BN (boron nitride) [#42], 2D sheet, 4 ML by PBE -> VBM depth below vacuum 5.70 eV
NbAs2 [I4/mmm], (110) surface, 7.2 Å film by PBEsol -> E_vac − E_F 4.49 eV
Mo3S4Te2 [Cm] by PBE+D3(BJ) -> avg. interlayer spacing 6.330 Å
Zn4Pb3GeO8, sheet by AM05 (remark: doubtful) -> VBM depth below vacuum 3.69 eV
(11-20) ordered Ge0.75Sn0.25 surface [#156], H-passivated thin film, t = 6.2 Å by WC (remark: doubtful: it includes the strain energy of another functional's geometry) -> surface energy referenced to the bulk and molecular H2 0.247 J/m²
ordered Sn0.25Si0.25Ge0.5 [#8] by GFN1-xTB (tight binding) -> formation energy referenced to the R3m phases of SnSi3 and SnGe3 -76.88 meV atom⁻¹
HgSr [#166] by PBEsol -> a-axis lattice constant 5.545 Å, c-axis length 6.793 Å, volumetric mass density 7.937 g/cm3, ⟨d_NN⟩ 3.396 Å, average distance from Sr to its 8 nearest neighbors 3.396 Å
Al6TiW [#65], neutral aluminum vacancy defect (VAl) (site 3 of 3), 32-atom cell, μ_i = μ_i(pure element) by PET-MAD-S 1.6 (machine-learned potential) -> E_f 1.89 eV
CoFe2Pd [#123] by PBE -> bulk modulus B 169 GPa
IrMo2O8Ti [#10] by PBE (remark: doubtful) -> electronic density of states near the Fermi level (within about 0.4 eV) 0.416 states/eV per atom, maximum atom-resolved spin moment 1.277 Bohr magnetons
(100) ordered W0.5Mo0.5Si2 surface [#12], 15.6 Å thick film by PBE (remark: doubtful: it includes the strain energy of another functional's geometry) -> E_surf 2.43 J/m²
(10-10) CoCuSn2 surface [#164], 6.9 Å thick film by PBEsol -> ⟨d_NN⟩ 2.496 Å, distance between the top and bottom atomic planes of the slab 5.311 Å, smallest interatomic separation 2.482 Å
(010) β-platinum(II) iodide surface, 12.8 Å thick film by HSE06 -> conduction band minimum below the vacuum level 4.97 eV
Ga3PAs2 [Cm], S substituting for As (site 1 of 4), 1 in 8 by SevenNet-l3i5 (machine-learned potential) -> ΔE_sub -0.32 eV
(010) Al3Zn2 surface [#71], 14.2 Å thick film by PBE+D3 -> electronic density of states near the Fermi level (within about 0.2 eV) 0.378 states/eV per atom
Co2LiO4 [#10], neutral cobalt vacancy defect (VCo) (site 1 of 2), calculated in a cell of 28 atoms by PBEsol -> electronic density of states near the Fermi level (within about 0.4 eV) 0.543 states/eV per atom, spin polarization P close to the Fermi level -61.30 %, M_tot per cell 6.992 Bohr magnetons, maximum atom-resolved spin moment 0.740 Bohr magnetons